Simulation summary

amorphous InZnO_x (In/Zn = 1/2), Zn atom (with a share of the trapped electrons; neighbours O at 1.94, 1.98 and 2.02 Å; nearest metal Zn at 2.42 Å; 2.9 Å from the defect) at an O vacancy holding one H (charge -1; as H on metal; the missing O was bonded to 3 In and 2 Zn; nearest metals In at 1.8 Å, Zn at 2.1 Å, In at 2.3 Å, In at 2.8 Å and Zn at 2.9 Å) by r2SCAN (remark: such values missed their lab check; a learned potential made the glass; it may ionize in a larger cell; metals trap two of the electrons, and in HSE06 such forms are almost never as stable as charge +1) -> ⁶⁷Zn quadrupolar coupling constant C_Q 10.8 MHz, asymmetry parameter η of the electric field gradient tensor 0.50
amorphous In-Ga-Zn-O (In:Ga:Zn = 1:3:6), Zn atom (bonded to 4 O; to 5 O without the defect; 3.91 Å from the defect) at two interstitial H from a split H2 (charge 0; as one H on metal and a hydroxyl; the metals nearest to either H are Zn at 1.7 Å, Zn at 1.8 Å, Ga at 2.3 Å, Zn at 2.5 Å and In at 2.7 Å) by r2SCAN (remark: such values missed their lab check; a learned potential made the glass) -> ⁶⁷Zn quadrupolar coupling constant C_Q 47.6 MHz, asymmetry parameter η of the electric field gradient tensor 0.08
amorphous Ga-Zn oxide (Ga:Zn = 1:1), Zn atom (bonded to 3 O at 1.86 to 1.93 Å), defect-free, quenched sample 5 by HSE06 on r2SCAN geometries (remark: such values missed their lab check; a learned potential made the glass) -> ⁶⁷Zn quadrupolar coupling constant C_Q 53.1 MHz
amorphous Ga-Zn oxide (Ga:Zn = 1:2), Zn atom (bonded to 5 O; 3.45 Å from the defect) at an O vacancy (charge +2; the missing O was bonded to 1 Ga and 2 Zn; nearest metals Zn at 1.8 Å, Ga at 1.9 Å, Zn at 2.2 Å, Ga at 3.1 Å and Zn at 3.4 Å) by LAK on r2SCAN geometries (remark: such values missed their lab check; a learned potential made the glass; includes a lasting rearrangement of the glass) -> ⁶⁷Zn quadrupolar coupling constant C_Q 20.6 MHz